First-principles data

With r²SCAN on HSE06 geometries, we obtain for a rhodium dopant on a silicon site (Rh_Si) in beta-Si3N4 (charge -2, spin 3/2, about Cs symmetry, nucleus: N with 3 Si at 1.74 to 1.76 Å, 2.95 Å from the atom with the most spin) a ¹⁴N nuclear quadrupole coupling constant of -2.22 MHz and a spin density integrated over the atom's Voronoi cell of 0.046 electrons.